Computed values

| formula | space group | theory | remark | net spin moment [Bohr magnetons per atom] | experiment |
|---|---|---|---|---|---|
| RbLu2OF5 | P3m1 | DFT-r2SCAN | - | 0.00 | - |
| Zn$_{2}$Ni$_{2}$Mn | P4/m, no. 83 | DFT-r2SCAN | - | 0.76 | - |
| Cs4SnCl6 | P4/nmm | r2SCAN+rVV10 | - | 0.00 | - |
| Mn$_{2}$Gd$_{2}$I | P$\bar{6}$m2, no. 187 | r2SCAN+rVV10 | - | 2.99 | - |
| IrZrHf | I4mm, no. 107 | DFT-r2SCAN | - | 0.00 | - |
| AgCsSe | P4/nmm, no. 129 | HSEsol | - | 0.00 | - |
| Ra3TeF4 | P4/mmm | r2SCANh | - | 0.00 | - |
| Cr3Ni3SiP2 | P-62m | DFT-r2SCAN | - | 1.05 | - |
| LaRuBe | P4/nmm | r2SCAN+rVV10 | - | 0.00 | - |
| CsMnO$_{3}$H | Cmcm, no. 63 | r2SCAN+U | - | 0.00 | - |
| CrNiCsCl$_{6}$ | Cmc2$_{1}$, no. 36 | r2SCAN+rVV10 | - | 0.00 | - |
| cubic PbRbBr$_{3}$ | - | r2SCAN+rVV10 | - | 0.00 | - |
| AgBiTe2 | R-3m | r2SCAN+D4 | - | 0.00 | - |
| Ir$_{2}$CaB$_{2}$ | Fddd, no. 70 | DFT-r2SCAN | - | 0.00 | - |
| MgFeMo2O8 | P2/c | r2SCAN+U | the magnetic order is undecided | 0.33 | - |
| alpha-Fe$_{2}$O$_{3}$ | R$\bar{3}$c, no. 167 | DFT-PBE | - | 2.00 | saturation moment per atom 0.002 μB (α (hematite), in a saturating field, along perpendicular to [111], weak ferromagnetic moment of canted antiferromagnet) |